amorphous Ga-Zn-O with Ga:Zn = 1:2, Zn atom (bonded to 4 O at 1.93 to 2.02 Å), defect-free quenched configuration #7; r²SCAN with semicore states (remark: such values missed their lab check; a learned potential made the glass); electric quadrupole interaction constant C_Q(⁶⁷Zn) -14.9 MHz
amorphous oxide with a metal composition of In:Ga:Zn = 1:1:4, Zn atom (bonded to 4 O; 3.37 Å from the defect) at interstitial H (charge -1; as a hydroxyl; nearest metals Zn at 2.5 Å, Zn at 2.5 Å, Zn at 2.5 Å, Zn at 2.8 Å and Ga at 3.2 Å); HSE06 on r²SCAN geometries (remark: such values missed their lab check; a learned potential made the glass; it may ionize in a larger cell; metals trap two of the electrons, and in HSE06 such forms are almost never as stable as charge +1; the sign means little, as η is near 1); electric quadrupole interaction constant C_Q(⁶⁷Zn) -22.5 MHz
amorphous InGaZnO4 (cooled at 3 K/ps), Zn atom (bonded to 5 O; to 4 O without the defect; 2.54 Å from the defect) at interstitial H (charge +1; as a hydroxyl; nearest metals Ga at 2.4 Å, Zn at 2.5 Å, In at 2.9 Å, Zn at 3.0 Å and Ga at 3.3 Å); LAK on r²SCAN geometries (remark: such values missed their lab check; a learned potential made the glass); electric quadrupole interaction constant C_Q(⁶⁷Zn) -19.4 MHz
amorphous oxide with a metal composition of In:Ga:Zn = 2:1:1, Zn atom (bonded to 4 O; 3.36 Å from the defect) at an O vacancy holding one H (charge -1; as H on metal; the missing O was bonded to 1 Ga and 2 Zn; nearest metals Zn at 1.6 Å, Ga at 1.6 Å, Zn at 2.6 Å, Zn at 2.7 Å and Zn at 3.4 Å); r2SCAN (remark: such values missed their lab check; a learned potential made the glass; it may ionize in a larger cell; metals trap two of the electrons, and in HSE06 such forms are almost never as stable as charge +1); electric quadrupole interaction constant C_Q(⁶⁷Zn) -9.6 MHz; EFG asymmetry parameter η 0.65
amorphous In-Zn-O with In:Zn = 1:2, Zn atom (bonded to 4 O; 3.97 Å from the defect) at an O vacancy holding one H (charge +1; as H on metal; the missing O was bonded to 4 Zn; nearest metals Zn at 1.9 Å, Zn at 1.9 Å, Zn at 2.4 Å, Zn at 3.1 Å and Zn at 3.2 Å); r2SCAN (remark: such values missed their lab check; a learned potential made the glass); electric quadrupole interaction constant C_Q(⁶⁷Zn) 24.9 MHz; EFG asymmetry parameter η 0.49
amorphous Ga-Zn-O with Ga:Zn = 1:1, Zn atom (bonded to 4 O at 1.97 to 1.98 Å), defect-free quenched configuration #5; r²SCAN with semicore states (remark: such values missed their lab check; a learned potential made the glass); electric quadrupole interaction constant C_Q(⁶⁷Zn) 6.8 MHz
amorphous oxide with a metal composition of In:Ga:Zn = 1:2:1, Zn atom (bonded to 4 O; 3.89 Å from the defect) at an O vacancy (charge 0; the missing O was bonded to 1 In, 1 Ga and 1 Zn; nearest metals Ga at 1.6 Å, Zn at 1.8 Å, In at 2.5 Å, Zn at 3.2 Å and Ga at 3.3 Å); HSE06 on r²SCAN geometries (remark: such values missed their lab check; a learned potential made the glass); electric quadrupole interaction constant C_Q(⁶⁷Zn) 24.3 MHz
amorphous In-Zn oxide (In:Zn = 1:3), Zn atom (bonded to 4 O; 2.36 Å from the defect) at interstitial H (charge +1; as a hydroxyl; nearest metals Zn at 2.4 Å, Zn at 2.5 Å, In at 2.6 Å, In at 2.9 Å and Zn at 2.9 Å); LAK on r²SCAN geometries (remark: such values missed their lab check; a learned potential made the glass; includes a lasting rearrangement of the glass); electric quadrupole interaction constant C_Q(⁶⁷Zn) 26.2 MHz
amorphous Ga-Zn-O with Ga:Zn = 5:1, Zn atom (bonded to 4 O at 1.94 to 2.06 Å), defect-free quenched configuration #5; LAK on r²SCAN geometries (remark: such values missed their lab check; a learned potential made the glass); electric quadrupole interaction constant C_Q(⁶⁷Zn) -14.6 MHz
amorphous In-Ga-Zn oxide (In:Ga:Zn = 2:1:3), Zn atom (bonded to 4 O at 1.90 to 2.06 Å), defect-free, quenched sample 4; r²SCAN with semicore states (remark: such values missed their lab check; a learned potential made the glass); electric quadrupole interaction constant C_Q(⁶⁷Zn) 11.4 MHz
amorphous Ga-Zn-O with Ga:Zn = 2:1, Zn atom (bonded to 4 O; 3.72 Å from the defect) at an O vacancy (charge +2; the missing O was bonded to 3 Ga; nearest metals Ga at 2.7 Å, Ga at 2.7 Å, Ga at 3.3 Å, Zn at 3.3 Å and Ga at 3.3 Å); LAK on r²SCAN geometries (remark: such values missed their lab check; a learned potential made the glass); electric quadrupole interaction constant C_Q(⁶⁷Zn) 25.8 MHz
amorphous Ga-Zn-O with Ga:Zn = 1:5, Zn atom (bonded to 4 O at 1.86 to 2.21 Å), defect-free quenched configuration #4; r²SCAN with semicore states (remark: such values missed their lab check; a learned potential made the glass); electric quadrupole interaction constant C_Q(⁶⁷Zn) 51.5 MHz